DFT (PBE) run on Fe3Co in #65 finished: E_form = 0.0 eV atom⁻¹
MACE-MPA-0 (machine-learned potential) run on Hf4PtS8Te2, 2D form finished: E_form = -1.1 eV atom⁻¹